Simulation summary

Rb2In2PoTe (P-1) / r2SCAN / density ρ: 4.979 g/cm^3 / mean NN distance: 3.224 Å / unit-cell parameter a: 7.178 Å / lattice parameter b: 7.180 Å / length of lattice vector c: 9.979 Å / avg. distance from Po to its 2 NNs: 3.061 Å
Zr8Ir3Rh3Co2 (Cm) / r2SCAN / density ρ: 10.15 g/cm^3 / mean NN distance: 2.607 Å / unit-cell parameter a: 10.56 Å / lattice parameter b: 8.814 Å / length of lattice vector c: 7.996 Å / angle between the a and c axes of the conventional cell: 130.4 degrees